## ordered Ga0.5Sc0.5N (11-20) surface (R3m), film thickness 5.0 Å
DFT-LDA results
E_vac − E_CBM: 3.2 eV